{"formula": "AuH₅Rb₂", "sg": "#107", "xc": "mBJ", "computed VBM–CBM gap [eV]": 2.78}
{"formula": "Ba₂BeN₂", "sg": "#139", "case": "uniaxial [100] strain of +1.5%, laterally clamped", "xc": "GW (G0W0@PBE)", "computed VBM–CBM gap [eV]": 1.58}
{"formula": "NbRe₄", "sg": "#139", "xc": "LDA", "computed VBM–CBM gap [eV]": 0.00}
{"formula": "Y4Al3N7", "sg": "R3m", "xc": "HISS", "computed VBM–CBM gap [eV]": 1.69}
{"formula": "ordered Ge₀.₂₅Sn₀.₇₅O₂", "sg": "#12", "case": "in the HfSn₃O₈ lattice", "xc": "GGA-PBEsol", "computed VBM–CBM gap [eV]": 0.17}
{"formula": "O₉Pb₃Sc₄", "sg": "#148", "xc": "GW (G0W0@HSE06)", "computed VBM–CBM gap [eV]": 3.36}
{"formula": "In5P2As2Sb", "sg": "Cm", "case": "-0.8% uniaxial strain along [100]", "xc": "HSE06", "computed VBM–CBM gap [eV]": 0.49}
{"formula": "CsLiNaS₄Ta", "sg": "#82", "case": "at 2 gigapascals", "xc": "HSE06", "computed VBM–CBM gap [eV]": 3.54}